{"compound": "Cd3Te2O6Cl2", "space_group": "C2/m", "method": "r2SCAN+rVV10", "n(Cd 4d) per atom summed over filled states": 9.9, "Cd 4d-band center vs. VBM (occupied states) [eV]": -6.52, "n(Te 5s) per atom summed over filled states": 1.3, "Te 5s-band center vs. VBM (occupied states) [eV]": -8.17, "n(Te 5p) per atom summed over filled states": 2.0, "Te 5p-band center vs. VBM (occupied states) [eV]": -4.07}